Computed values

We ran r²SCAN on the HgSnSCl2 (1 3 1) surface (Cmcm) and found that its surface energy per unit area is 0.18 J m-2.